First-principles data

DFT (LDA) gives Sr3AsIBr2 in P4/mmm a second-order elastic constant C13 of 9.23 GPa, a second-order elastic constant C33 of 94.25 GPa, a second-order elastic constant C44 of 13.43 GPa, a Voigt-Reuss-Hill Poisson ratio ν_VRH of 0.255, a longitudinal acoustic velocity (polycrystalline average) of 3.819 km/s and a polycrystalline transverse sound velocity of 2.190 km/s. r2SCAN+D3(BJ) predicts that C3IN in P21/m has a lowest Γ-point phonon frequency excluding acoustic modes (imaginary reported as negative) of 31.89 1/cm. DFT-HSE06 gives InFeB2O6 in R-3 (remark: not the ground state) a computed Eg of 3.6 eV. vdW-DF2 predicts that Co2AlGe2 in P-3m1 has a V/N of 15 Å³ per atom. DFT-PBEsol gives Hf3MoZr2C2N4 in Amm2 a magnetic moment of 0.0 Bohr magnetons per atom. r2SCAN+D3(BJ)-ATM predicts that In4GaP5 in I-4 (uniaxial strain ε = -4.5% along [100]) has a V/N of 24 Å³ per atom. AM05 gives BaSr2Ca2Te5 in C2/m (remark: doubtful) an effective mass of electrons of 0.35 m0. DFT-HSE06 predicts that WHfTiO6 in P1 has an enthalpy of formation of -2.6 eV/atom. HSE06+BSE predicts that MgAl2HfO6 in R3 (lattice parameters set to MgGa2HfO6 values) has a BSE refractive index at 589 nm of 1.982. DFT-r2SCAN gives Zn2N in Pnnm (lattice parameters set to Co2N values) a ⟨dNN⟩ of 1.878 Å and an average distance from the Zn site to its 3 nearest neighbors of 1.912 Å. rVV10 predicts that ScSnSbTe4 in R3m (uniaxial strain ε = +1% along [0001]) has a lowest Γ-point phonon frequency excluding acoustic modes (imaginary reported as negative) of 30.42 1/cm. DFT-r2SCAN predicts that Al3PAs2 in I-4m2 (pressure: 2 GPa) (remark: without LO-TO splitting) has a top zone-centre optical mode of 445 1/cm. PET-OMAD-S (machine-learned potential) gives Ir4Ga4AlB in C2/m a bulk modulus K of 177 GPa. DFT-HSE06 predicts that AgAl2S3I in Cm (lattice parameters set to AgGa2S3I values) has a ⟨dNN⟩ of 2.337 Å and an average distance from the Al site to its 4 nearest neighbors of 2.312 Å. SCAN+rVV10 gives GaAlS3 in Cmc21 a V/N of 19 Å³ per atom. r2SCAN+D3(BJ) predicts that orthorhombic CuGeO3 in Pmma (+1% biaxial strain in the (001) plane, other dimensions held) (remark: not the ground state) has a magnetic moment of 0.2 Bohr magnetons per atom.